r2SCAN run on amorphous InGaZnO4 of low density (5.24 g/cm³), O atom (bonded to 2 In, 1 Ga and 1 Zn; 2.41 Å from the defect) at an O vacancy (charge +2; the missing O was bonded to 2 In and 2 Zn; nearest metals In at 2.0 Å, Zn at 2.2 Å, Zn at 2.3 Å, Ga at 3.4 Å and Ga at 3.8 Å) (remark: such values missed their lab check; a learned potential made the glass; includes a lasting rearrangement of the glass) finished: quadrupole coupling C_Q of ¹⁷O = 3.55 MHz, field-gradient asymmetry η = 0.66
r2SCAN run on In-Ga-Zn oxide (amorphous, 3:1:2 metal atomic ratio), O atom (bonded to 1 In and 3 Zn; 3.79 Å from the defect) at an O vacancy holding one H (charge +1; as H on metal; the missing O was bonded to 2 In and 1 Ga; nearest metals In at 2.0 Å, In at 2.4 Å, Ga at 2.4 Å, Ga at 3.2 Å and Zn at 3.5 Å) (remark: such values missed their lab check; a learned potential made the glass) finished: quadrupole coupling C_Q of ¹⁷O = 3.10 MHz, field-gradient asymmetry η = 0.47
r2SCAN run on a-InGaO (In:Ga = 3:1), O atom (bonded to 3 In; 3.74 Å from the defect) at interstitial H (charge -1; as a hydroxyl; nearest metals Ga at 2.5 Å, Ga at 2.5 Å, In at 2.5 Å, In at 2.6 Å and In at 2.7 Å) (remark: such values missed their lab check; a learned potential made the glass; metals trap two of the electrons, and in HSE06 such forms are almost never as stable as charge +1) finished: quadrupole coupling C_Q of ¹⁷O = -3.37 MHz, field-gradient asymmetry η = 0.89
r2SCAN run on In-Ga-Zn oxide (amorphous, 2:1:1 metal atomic ratio), O atom (bonded to 3 In and 1 Ga at 1.97 to 2.30 Å), defect-free, quenched sample 1 (remark: such values missed their lab check; a learned potential made the glass) finished: quadrupole coupling C_Q of ¹⁷O = 2.40 MHz, field-gradient asymmetry η = 0.60
LAK on r²SCAN geometries run on In-Ga-Zn oxide (amorphous, 1:2:1 metal atomic ratio), O atom (bonded to 1 In and 2 Zn; 3.04 Å from the defect) at an O vacancy (charge +2; the missing O was bonded to 1 Ga and 3 Zn; nearest metals Zn at 2.2 Å, Zn at 2.4 Å, Ga at 2.7 Å, Zn at 2.9 Å and In at 3.5 Å) (remark: such values missed their lab check; a learned potential made the glass) finished: quadrupole coupling C_Q of ¹⁷O = 4.14 MHz
r2SCAN run on amorphous In-Ga-Zn oxide (In:Ga:Zn = 2:1:2), O atom (bonded to 2 In and 2 Zn at 2.01 to 2.23 Å), defect-free, quenched sample 2 (remark: such values missed their lab check; a learned potential made the glass) finished: quadrupole coupling C_Q of ¹⁷O = -3.10 MHz, field-gradient asymmetry η = 0.46